Computed values

NaNbAs<sub>2</sub>O<sub>8</sub> in C2/m | r2SCAN+rVV10 | bulk modulus K: 46 GPa
Au<sub>2</sub>Ca in Imma | PBE | bulk modulus K: 67 GPa
Be<sub>4</sub>MnCr in F-43m | r2SCAN | bulk modulus K: 102 GPa
Th<sub>3</sub>Ho<sub>5</sub>S<sub>6</sub> in R-3m | r2SCAN | bulk modulus K: 96 GPa
FeMn<sub>2</sub>Si in F-43m, nonmagnetic calculation | r2SCAN | bulk modulus K: 292 GPa
TiNaCs<sub>2</sub>F<sub>6</sub> in Fm-3m | r2SCAN | bulk modulus K: 42 GPa
AuMg<sub>2</sub> in Pnma | PBE | bulk modulus K: 58 GPa
RuHoB<sub>2</sub> in Pnma | PBE | bulk modulus K: 188 GPa
Al<sub>3</sub>V<sub>2</sub>TaSi<sub>3</sub> in C2 | PBE | bulk modulus K: 146 GPa
niobium(II) sulfide in Pnma, nonmagnetic calculation | r2SCAN | bulk modulus K: 130 GPa
Be<sub>15</sub>Cu<sub>2</sub>Sc<sub>2</sub> in C2/m | PBE | bulk modulus K: 117 GPa
GaCoZr in P-62m | PBE | bulk modulus K: 147 GPa
Rh4Pd2Hg7Pb5 in Cm | r2SCAN+rVV10 | bulk modulus K: 88 GPa
NbNaO<sub>2</sub> in P6<sub>3</sub>/mmc | r2SCAN | bulk modulus K: 163 GPa
CoHf<sub>4</sub>P in P4/mcc | r2SCAN | bulk modulus K: 145 GPa
Be<sub>3</sub>Mn in P4/mmm | r2SCAN | bulk modulus K: 123 GPa
thallium hexachlorohafnate in Fm-3m | r2SCAN+rVV10 | bulk modulus K: 23 GPa
ideal beta-cristobalite beryllium difluoride | r2SCAN | bulk modulus K: 73 GPa [lab value: BeF2 (amorphous): bulk modulus 19 GPa (adiabatic)]
CrMn3B2 in Fmm2 | r2SCAN | bulk modulus K: 230 GPa
CsTl3Te4 in P4/mcc, no spin | r2SCAN+rVV10 | bulk modulus K: 22 GPa
ZnAuHf<sub>3</sub>Sc in P4mm | r2SCAN | bulk modulus K: 113 GPa
RhCoBa<sub>2</sub>N<sub>2</sub> in P-3m1 | r2SCAN+rVV10 | bulk modulus K: 64 GPa
NaCoSi in P4/nmm | r2SCAN | bulk modulus K: 49 GPa
MnCr in P4/nmm | r2SCAN | bulk modulus K: 90 GPa